DFT results

Formula  Case  Theory  Remark  Result
bare Ru(0001)  surface Ru atom (bonded to 9 Ru, and to N of the adsorbate; 0.1 Å above the adsorbate-free surface's top heavy atom) beside intact adsorbed NMe3, coverage 0.99 per nm²  r2SCAN ΔSCF on r2SCAN+rVV10 geometries  its lab check passed, but had no case like this  core-level Ru 3d5/2 binding energy (from the Fermi level, calibrated to one measured line) 279.79 eV; core-level Ru 3d5/2 binding-energy shift (relative to the substrate's own line) -0.20 eV; initial-state part of the Ru 3d5/2 shift (relative to the substrate's own line) -0.17 eV; final-state (screening) part of the Ru 3d5/2 shift (relative to the substrate's own line) -0.03 eV
pristine RuAl(110)  surface Ru atom (bonded to 6 Al and 4 Ru, and to O of the adsorbate; 0.1 Å above the adsorbate-free surface's top heavy atom) beside intact adsorbed MeOH, adsorbed at an areal density of 1.00/nm²  RPBE ΔSCF on r2SCAN+rVV10 geometries  its lab check passed, but had no case like this; its calibration, in a metal, may not carry over  core-level Ru 3d5/2 binding energy (from the Fermi level, calibrated to one measured line) 278.83 eV